First-principles data

When CsGeO6Cl (space group P312, No. 149) (uniaxial strain ∥ [11-20]: -1.6%) is calculated with mBEEF (remark: doubtful), the reciprocal of the direction-averaged inverse hole effective mass is 5.881 m_e. When Mg4WTe3O16 (space group C2) is calculated with HSE06 hybrid DFT, the mean atomic volume is 10.9 Å^3/atom. We ran PET-OMAD-S (machine-learned potential) on Ca3Au2AgIn3 (space group P-62m, No. 189) and found that its E_form is -0.60 eV/atom. When BaSrAu3Al4As (space group Pmm2) is calculated with SevenNet-0 (machine-learned potential), the E_form is -0.61 eV/atom.